Calculated properties

formula; symmetry; case; method; remark; result
Li9BiSb2; Immm; (001) surface, 13.9 Å film; DFT (LDA); -; electron affinity 3.07 eV
SrMg2YAu4; R-3m; neutral Au-on-Mg antisite, 32-atom cell; optB88-vdW; -; density of states within about 0.4 eV of the Fermi level 0.472 states/eV per atom
Mg2InSbN4; Pmn21; Au substituting for Mg, 1 in 8; PBEsol+D3; -; "net spin moment of the cell 0.999 μB; largest spin moment on one atom 0.277 μB"
hexagonal La2O2S; P-3m1; As_S, +3% equibiaxial strain parallel to (0001), As doping level 25%; WC; -; "theoretical widest gap near the Fermi level 1.937 eV; theoretical gap between filled and empty levels 0.000 eV"
FeRhCoGa; F-43m; (110) facet, t_film = 6.2 Å; optPBE-vdW; -; net magnetic moment 1.15 μB per atom
4H(a)-TaSe2; -; C_Se (site 1 of 4), 1-in-32 replacement; rev-vdW-DF2; doubtful: the cells may differ in a second way, such as a distortion that only some of them made, so their differences needn't come from the stated change; density of states within about 0.4 eV of the Fermi level 0.567 states/eV per atom
TaIr; Pmma; (001) surface, 9.6 Å film; DFT-PBEsol; -; work function 4.32 eV
Pb2CdS2Se; P1; (010) surface, 4.2 Å film; HISS; -; ionization potential 5.79 eV